Calculated properties

## orthorhombic Cu3Al (space group Pmmn), stoichiometric, a < b
PBEsol + transition-state theory with r2SCAN vibrations results
remark: the same calculation in r2SCAN missed its lab check on diffusion in compounds; leaves out a mechanism that could be faster; a lower path may exist
activation energy for net-transport (non-tracer) diffusion of Al along the c axis at 300 °C: 2.30 eV
log10 D_Al (cm²/s) at 100 °C, ∥ c, net transport, not tracer: -32.5
log10 D_Al (cm²/s) at 300 °C, ∥ c, net transport, not tracer: -21.6
log10 D_Al (cm²/s) at 400 °C, ∥ c, net transport, not tracer: -18.6

## Al3Zr (space group I4/mmm), stoichiometric crystal, D023 structure
RPBE + transition-state theory with r2SCAN vibrations results
remark: the same calculation in r2SCAN missed its lab check on diffusion in compounds; a lower path may exist
activation energy for net-transport (non-tracer) diffusion of Al along the c axis at 300 °C: 2.46 eV
log10 D_Al (cm²/s) at 100 °C, ∥ c, net transport, not tracer: -34.6
log10 D_Al (cm²/s) at 300 °C, ∥ c, net transport, not tracer: -23.0
log10 D_Al (cm²/s) at 400 °C, ∥ c, net transport, not tracer: -19.8

## Al3Ti (space group I4/mmm), stoichiometric crystal, D022 structure
r2SCAN + transition-state theory with r2SCAN vibrations results
remark: this method missed its lab check on diffusion in compounds
in-plane (basal) diffusion activation energy Q of Al at 300 °C (net atomic transport, not tracer): 3.31 eV
log10[D_Al (cm² s⁻¹)] for net mass transport, not tracer diffusion, at 100 °C, ⊥ c: -45.5
log10[D_Al (cm² s⁻¹)] for net mass transport, not tracer diffusion, at 300 °C, ⊥ c: -29.9
log10[D_Al (cm² s⁻¹)] for net mass transport, not tracer diffusion, at 400 °C, ⊥ c: -25.5
pre-exponential factor of the net-transport (non-tracer) diffusion coefficient of Al in the basal plane: 0.2 cm²/s
activation volume for net-transport (non-tracer) diffusion of Al in the basal plane: 0.89 atomic volumes

## cubic platinum dialuminide (space group Fm-3m), Al-rich by 0.2 at.%
PBEsol + transition-state theory with r2SCAN vibrations results
remark: the same calculation in r2SCAN missed its lab check on diffusion in compounds; a lower path may exist
diffusion activation energy Q of Al for net transport, not tracer diffusion, at 300 °C: 1.29 eV
log₁₀(D / cm² s⁻¹) for net Al transport at 100 °C (non-tracer): -20.4
log₁₀(D / cm² s⁻¹) for net Al transport at 300 °C (non-tracer): -14.3
log₁₀(D / cm² s⁻¹) for net Al transport at 400 °C (non-tracer): -12.6

## cubic ScAl (space group Pm-3m), at stoichiometry
r2SCAN + transition-state theory with r2SCAN vibrations results
remark: this method missed its lab check on diffusion in compounds; a lower path may exist
diffusion activation energy Q of Al for net transport, not tracer diffusion, at 300 °C: 2.97 eV
log₁₀(D / cm² s⁻¹) for net Al transport at 100 °C (non-tracer): -39.6
log₁₀(D / cm² s⁻¹) for net Al transport at 300 °C (non-tracer): -25.7
log₁₀(D / cm² s⁻¹) for net Al transport at 400 °C (non-tracer): -21.8
pre-exponential term D0 of Al diffusion (net transport, not tracer): 3 cm²/s
activation volume describing the pressure dependence of the net-transport, non-tracer diffusivity of Al: 1.16 atomic volumes

## Al8Mo3 (space group C2/m), 0.2 at.% excess Mo, cell with β = 101°
RPBE + transition-state theory with r2SCAN vibrations results
remark: the same calculation in r2SCAN missed its lab check on diffusion in compounds; a lower path may exist
local Arrhenius slope at 300 °C, as an activation energy, of the net-transport (not tracer) diffusivity of Al in the a direction: 2.51 eV
base-10 logarithm of the net-transport diffusion coefficient of aluminum along [100], as distinct from its tracer value, in cm²/s at 100 °C: -35.5
base-10 logarithm of the net-transport diffusion coefficient of aluminum along [100], as distinct from its tracer value, in cm²/s at 300 °C: -23.7
base-10 logarithm of the net-transport diffusion coefficient of aluminum along [100], as distinct from its tracer value, in cm²/s at 400 °C: -20.4

## trigonal Pd2Al3 (space group P-3m1), at stoichiometry
RPBE + transition-state theory with r2SCAN vibrations results
remark: the same calculation in r2SCAN missed its lab check on diffusion in compounds; a lower path may exist
activation energy for net-transport (non-tracer) diffusion of Al along the c axis at 300 °C: 0.95 eV
log10 D_Al (cm²/s) at 100 °C, ∥ c, net transport, not tracer: -14.0
log10 D_Al (cm²/s) at 300 °C, ∥ c, net transport, not tracer: -9.6
log10 D_Al (cm²/s) at 400 °C, ∥ c, net transport, not tracer: -8.3

## Al3Y (space group P63/mmc), 0.2 at.% excess Al
RPBE + transition-state theory with r2SCAN vibrations results
remark: the same calculation in r2SCAN missed its lab check on diffusion in compounds; a lower path may exist
activation energy for net-transport (non-tracer) diffusion of Al along the c axis at 300 °C: 2.57 eV
log10 D_Al (cm²/s) at 100 °C, ∥ c, net transport, not tracer: -34.7
log10 D_Al (cm²/s) at 300 °C, ∥ c, net transport, not tracer: -22.5
log10 D_Al (cm²/s) at 400 °C, ∥ c, net transport, not tracer: -19.2